- In2O3 (Ia-3) doped with selenium to 9.5×10²⁰ cm⁻³ (3.12% of the indium sites), neutral impurity under periodic boundary conditions, site surrounded by 6 O, site-symmetry group 1, cell held at the undoped r2SCAN lattice, without spin-orbit coupling: TASK on r²SCAN geometries (remark: not checked against measurements; another form is close in energy, and other methods may prefer it) calculated mean energy of the second-lowest impurity band in the gap relative to the VBM 0.52 eV, calculated lower edge of the second-lowest in-gap impurity band relative to the valence band maximum 0.42 eV, calculated E_top of the second-lowest in-gap impurity band − E_VBM 0.55 eV, band filling of the second-lowest impurity band inside the gap 100 %, fraction of the second-lowest impurity band in the gap localized on Se 15 %, percentage of the second-lowest in-gap impurity band on the neighbors of Se 66 %
- heavily Ti-doped 4H-SiC (P6_3mc) with 6.25% substitution on the C sublattice (3.0×10²¹ cm⁻³), neutral dopant in a periodic supercell, quasi-cubic site with 4 Si neighbors, undoped r2SCAN lattice parameters, C_s site symmetry, without SOC: DFT-r2SCAN (remark: not checked against measurements; the structure may be peculiar to so small a cell) calculated mean energy of the second-lowest impurity band in the gap relative to the VBM 1.67 eV, calculated lower edge of the second-lowest in-gap impurity band relative to the valence band maximum 1.56 eV, calculated E_top of the second-lowest in-gap impurity band − E_VBM 1.90 eV, band filling of the second-lowest impurity band inside the gap 100 %, fraction of the second-lowest impurity band in the gap localized on Ti 46 %, percentage of the second-lowest in-gap impurity band on the neighbors of Ti 25 %